{"compound": "Ti5Ru4Cu", "space_group": "P4/m", "system": "neutral Ru vacancy, 30-atom cell, from the pure elements", "method": "HSE06 hybrid DFT", "remark": "doubtful: it includes the strain energy of another functional's geometry", "formation energy [eV]": 3.36}
{"compound": "CdHg2STe2", "space_group": "C2", "system": "neutral Te vacancy, 24-atom cell, from the pure elements", "method": "DFT (PBEsol)", "formation energy [eV]": 1.18}
{"compound": "Sn3Ge4Si5", "space_group": "Pm", "system": "neutral Si vacancy (site 4 of 5), 24-atom cell, from the pure elements", "method": "TPSS", "remark": "doubtful: it includes the strain energy of another functional's geometry", "formation energy [eV]": 1.34}
{"compound": "trigonal Zr5Si3N", "space_group": "P-31m, #162", "system": "V_Zr^{0} (17-fold site), 54-atom cell, μi = μi(pure element)", "method": "PET-MAD-S 1.6 (machine-learned potential)", "formation energy [eV]": 4.33}
{"compound": "monoclinic SnPbSSe", "space_group": "P21/m, #11", "system": "S_Pb^{0}, 32-atom cell, μi = μi(pure element)", "method": "DFT-LDA", "remark": "doubtful: it includes the strain energy of another functional's geometry", "formation energy [eV]": 2.19}
{"compound": "cubic Sc4Si3", "space_group": "I-43d, #220", "system": "V_Si^{0}, 28-site supercell, μ_Si at the Si-rich limit", "method": "r2SCAN meta-GGA", "formation energy [eV]": 2.63}
{"compound": "rhombohedral Sn3TiS6Se2", "space_group": "R-3m, #166", "system": "Li_i^{0}, 24-atom cell, μi = μi(pure element)", "method": "PET-OMat-S+D3(BJ) (machine-learned potential)", "formation energy [eV]": -2.57}
{"compound": "HfZrNbS6", "system": "neutral Hf vacancy in a sheet, 36-atom cell, from the pure elements", "method": "r2SCAN+SOC", "remark": "doubtful: it includes the strain energy of another functional's geometry", "formation energy [eV]": 4.82}
{"compound": "cubic GaRhV6", "space_group": "Pm-3, #200", "system": "Vac_Rh^{0}, 32-atom cell, μi = μi(pure element)", "method": "DFT (PBEsol)", "formation energy [eV]": 4.62}
{"compound": "monoclinic ZnCd7S2Se6", "space_group": "Pm, #6", "system": "V_S^{0} (next to 4 Cd), 32-atom cell, μi = μi(pure element)", "method": "SevenNet-l3i5 (machine-learned potential)", "formation energy [eV]": 2.61}
{"compound": "triclinic Al3In3P4Sb2", "space_group": "P1, #1", "system": "O_i^{0}, 24-atom cell, μi = μi(pure element)", "method": "AM05", "remark": "doubtful: it includes the strain energy of another functional's geometry", "formation energy [eV]": -1.58}
{"compound": "monoclinic AlGa5N4As2", "space_group": "Cm, #8", "system": "V_As^{0} (next to 2 Al and 2 Ga), 36-atom cell, μi = μi(pure element)", "method": "AM05", "remark": "doubtful: it includes the strain energy of another functional's geometry", "formation energy [eV]": 0.23}
{"compound": "monoclinic CoC4N2H8O4", "space_group": "C2/m, #12", "system": "H_i^{0}, 38-atom cell, μi = μi(pure element)", "method": "r2SCAN meta-GGA", "remark": "doubtful: it includes the strain energy of another functional's geometry", "formation energy [eV]": 1.14}
{"compound": "monoclinic Ga2In2S3Se3", "space_group": "Cm, #8", "system": "V_In^{0} (5-fold site), 30-atom cell, μi = μi(pure element)", "method": "rVV10", "formation energy [eV]": 2.18}
{"compound": "triclinic TiNb2Ta3C6", "space_group": "P-1, #2", "system": "V_C^{0} (next to 2 Nb, 3 Ta and 1 Ti), 24-atom cell, μi = μi(pure element)", "method": "PET-OMat-S (machine-learned potential)", "formation energy [eV]": 0.33}
{"compound": "rhombohedral BiSnCa2O6", "space_group": "R3, #146", "system": "Bi_Ca^{0} (site 1 of 2), 30-atom cell, μi = μi(pure element)", "method": "PET-OMAD-S (machine-learned potential)", "formation energy [eV]": 3.27}
{"compound": "Pt4Cu3Al3", "space_group": "P1", "system": "neutral Pt vacancy (next to 3 Al, 5 Cu and 3 Pt), 30-atom cell, from the pure elements", "method": "r2SCAN meta-GGA", "formation energy [eV]": 2.11}
{"compound": "rhombohedral Zn8SSe7", "space_group": "R3m, #160", "system": "V_Zn^{0} (site 8 of 8), 48-atom cell, μi = μi(pure element)", "method": "PET-OMat-S (machine-learned potential)", "formation energy [eV]": 3.03}
{"compound": "monoclinic Zr6Ba2O13", "space_group": "C2/m, #12", "system": "V_Zr^{0} (site 2 of 3), 42-atom cell, μi = μi(pure element)", "method": "DFT (PBEsol)", "formation energy [eV]": 0.74}
{"compound": "LiH2N", "system": "V_Li^{0} in a sheet, 48-atom cell, μi = μi(pure element)", "method": "TM", "remark": "doubtful: it includes the strain energy of another functional's geometry", "formation energy [eV]": 3.00}
{"compound": "CaSe2O5", "space_group": "C2/c", "system": "neutral Cu interstitial, 32-atom cell, from the pure elements", "method": "r2SCAN+D3(BJ)-ATM", "remark": "doubtful: it includes the strain energy of another functional's geometry", "formation energy [eV]": 1.58}
{"compound": "orthorhombic Rh5RuY6", "space_group": "Cmmm, #65", "system": "Y_Rh^{0} (site 1 of 3), 36-atom cell, μi = μi(pure element)", "method": "HSE06 hybrid DFT", "remark": "doubtful: it includes the strain energy of another functional's geometry", "formation energy [eV]": 3.58}
{"compound": "cubic Ta2BaKO6", "space_group": "Fm-3m, #225", "system": "V_Ta^{0}, 30-atom cell, μi = μi(pure element)", "method": "r2SCAN+SOC", "remark": "doubtful: it includes the strain energy of another functional's geometry", "formation energy [eV]": 9.68}
{"compound": "monoclinic Ga4BaO7", "space_group": "C2/c, #15", "system": "V_O^{0} (site 2 of 4), 24-atom cell, μi = μi(pure element)", "method": "MACE-MPA-0 (machine-learned potential)", "formation energy [eV]": 4.52}